| compound | system | theory | remark | NQCC C_Q for ¹⁷O [MHz] | η (EFG) |
|---|---|---|---|---|---|
| melt-quenched amorphous InGaZnO$_4$ (quench rate 3 K/ps) | O atom (neighbours In at 2.02 Å (which has 5 O), In at 2.05 Å (5 O), In at 2.17 Å (5 O); 2.24 Å from the defect) at an O vacancy (charge +2; the missing O was bonded to 3 In; nearest metals In at 2.3 Å, In at 2.6 Å, In at 2.7 Å, Ga at 2.8 Å and Ga at 3.1 Å) | r²SCAN | such values missed their lab check; a learned potential made the glass | 5.81 | 0.36 |